Zr3TeO8 [P-1, No. 2] by DFT-r2SCAN → energy of formation -3.0 eV per atom
ThSiC2 [I-42d, No. 122] by DFT-r2SCAN → energy of formation -0.1 eV per atom
GaAlSb2 [I-42d, No. 122] by HSE06+D3 → energy of formation -0.2 eV per atom
K2Nd18Te21 [P-62m, No. 189] by r2SCAN+rVV10 → energy of formation -1.7 eV per atom
rubidium dititanate (Rb2Ti2O5) [C2/m, No. 12] by r2SCAN+U → energy of formation -2.9 eV per atom
(H2S)(As4S4) [P-1], no spin by r2SCAN+rVV10 → energy of formation -0.2 eV per atom
Cu2GeTeSe2 [Cc, No. 9] by r2SCAN+rVV10 → energy of formation -0.2 eV per atom
Ba3Nb8H2O11 [I4/mmm] by DFT-r2SCAN → energy of formation -2.3 eV per atom
LaY3Hf2Ta2N10 [Pm, No. 6] by DFT-r2SCAN → energy of formation -1.7 eV per atom
Li2Cd3S4 [P42/nmc, No. 137] by r2SCAN+rVV10 → energy of formation -1.0 eV per atom
FeTi3O7 [P-1, No. 2] by DFT-r2SCAN → energy of formation -3.0 eV per atom
La4Bi3Te [I4/mmm, No. 139] by r2SCAN+rVV10 → energy of formation -1.5 eV per atom